Computed values

L12-ordered Pt3Co, Hf substitutional on Pt (Hf_Pt), site fraction 1/24; HSEsol; DOS within ~0.4 eV of E_F 0.476 states/eV per atom; spin polarization near the Fermi level -4.48 %; maximum atom-resolved spin moment 2.486 μB
orthorhombic Co2Sc5As (space group Fmmm), neutral As-on-Co antisite defect (As_Co), supercell size: 32 atoms; WC; DOS within ~0.4 eV of E_F 0.973 states/eV per atom
orthorhombic Al12CoMn (space group Amm2); optB88-vdW; DOS within ~0.4 eV of E_F 0.344 states/eV per atom
monoclinic Ag5Zr (space group C2/m), Au substitutional on Ag (Au_Ag) (next to 12 Ag), site fraction 1/30; HSE06; DOS within ~0.4 eV of E_F 0.377 states/eV per atom
tetragonal InFe2Zr2 (space group P4/mbm); HISS (remark: doubtful: the cells may be in different spin or electronic states, so their differences needn't come from the stated change); DOS within ~0.4 eV of E_F 0.355 states/eV per atom; spin polarization near the Fermi level -6.05 %; maximum atom-resolved spin moment 3.215 μB
trigonal Ag2Pt7 (space group P-31m), Pd substitutional on Pt (Pd_Pt) (next to 6 Ag and 6 Pt), site fraction 1/21; AM05; DOS within ~0.4 eV of E_F 1.115 states/eV per atom
CrB-type tantalum monoboride; OFR2; DOS within ~0.4 eV of E_F 0.209 states/eV per atom
monoclinic InZnBa (space group C2/m), neutral In self-interstitial (In_i), supercell size: 24 atoms; PBEsol; DOS within ~0.4 eV of E_F 0.530 states/eV per atom
trigonal Nb3TaHf2C6 (space group P-3m1); AM05; DOS within ~0.4 eV of E_F 0.310 states/eV per atom
Ta3B4 (space group Immm); rev-vdW-DF2; DOS within ~0.4 eV of E_F 0.275 states/eV per atom
monoclinic AlIn2N2P (space group Pm), As substitutional on P (As_P) (next to 4 In), site fraction 1/4; r2SCAN; DOS within ~0.4 eV of E_F 0.056 states/eV per atom
orthorhombic SnYMg14 (space group Amm2), neutral C in an interstitial position (C_i), supercell size: 32 atoms; rSCAN; DOS within ~0.4 eV of E_F 0.392 states/eV per atom
orthorhombic In3Ir (space group Cmcm), Sn substitutional on In (Sn_In) (3-fold site), site fraction 1/18; HSE06; DOS within ~0.4 eV of E_F 0.298 states/eV per atom
tetragonal In6Co (space group P4/mmm), Pb substitutional on In (Pb_In) (site 2 of 3), site fraction 1/24; r²SCAN+SOC; DOS within ~0.4 eV of E_F 0.592 states/eV per atom
tetragonal Al2RuNb (space group P4/mmm), Cd substitutional on Al (Cd_Al), doped with 25% cadmium; PBEsol; DOS within ~0.4 eV of E_F 0.689 states/eV per atom
orthorhombic W2B3 (space group Imm2); r²SCAN+SOC; DOS within ~0.4 eV of E_F 0.260 states/eV per atom
tetragonal La4CaSe5 (space group I4/m), Te substitutional on Se (Te_Se) (next to 1 Ca and 5 La), site fraction 1/15; r2SCAN; DOS within ~0.4 eV of E_F 0.515 states/eV per atom
BaCaPb4 (space group Pnma); r2SCAN; DOS within ~0.4 eV of E_F 0.461 states/eV per atom
trigonal Al2LaCaSi2 (space group P-3m1); r2SCAN; DOS within ~0.4 eV of E_F 0.400 states/eV per atom
Ga4N2PAs (space group Pm), Zn substituting for Ga (site 1 of 4), 1 in 16; HSE06; DOS within ~0.4 eV of E_F 0.103 states/eV per atom
hexagonal ZnHf5Sb3 (space group P6_3/mcm), neutral Hf vacancy (V_Hf) (7-fold site), supercell size: 36 atoms; PBEsol; DOS within ~0.4 eV of E_F 0.504 states/eV per atom
monoclinic HfPTe (space group C2/m), neutral Te vacancy (V_Te), supercell size: 30 atoms; HSE06; DOS within ~0.4 eV of E_F 0.135 states/eV per atom
Hf2Ge (space group I4/mcm), Pd substituting for Ge, 12.5% Pd; HSE06; DOS within ~0.4 eV of E_F 0.454 states/eV per atom
orthorhombic Al12NiRu (space group Amm2); HSEsol; DOS within ~0.4 eV of E_F 0.337 states/eV per atom
1T-TiSe2 (space group P-3m1); LDA; DOS within ~0.4 eV of E_F 0.356 states/eV per atom
orthorhombic WO2 (tungsten dioxide) (space group Pbcn); SCAN; DOS within ~0.4 eV of E_F 0.246 states/eV per atom
orthorhombic MoNbTa6 (space group Cmmm), neutral Nb-on-Mo antisite defect (Nb_Mo), supercell size: 32 atoms; PBEsol; DOS within ~0.4 eV of E_F 1.245 states/eV per atom
tetragonal Ru2LaGeSi (space group I4mm), neutral La vacancy (V_La), supercell size: 25 atoms; HSE06; DOS within ~0.4 eV of E_F 0.339 states/eV per atom
orthorhombic Al6Ag6WMoTi2 (space group Fmmm); rMS-RPBEl; DOS within ~0.4 eV of E_F 0.664 states/eV per atom
trigonal W3NbS5Te3 (space group P3m1); rev-vdW-DF2; DOS within ~0.4 eV of E_F 0.287 states/eV per atom
tetragonal Ga6CoLa (space group P4/mmm); vdW-DF3-opt1; DOS within ~0.4 eV of E_F 0.412 states/eV per atom
tetragonal AlCuAgTi (space group P4mm), neutral Al-on-Ag antisite defect (Al_Ag), supercell size: 32 atoms; TASK; DOS within ~0.4 eV of E_F 0.527 states/eV per atom